ordered Mg0.75Cd0.25Te (P-43m), As incorporated on the Mg sublattice (AsMg), an ordered alloy / r²SCAN+rVV10 / distance from the As atom to its nearest neighbour, Te (charge 0): 2.80 Å / displacement of the As atom from the lattice site (charge 0): 0.67 Å / distance from the As atom to its nearest neighbour, Te (charge -1): 2.81 Å / displacement of the As atom from the lattice site (charge -1): 1.16 Å / distance from the As atom to its nearest neighbour, Te (charge -2): 2.66 Å / displacement of the As atom from the lattice site (charge -2): 2.08 Å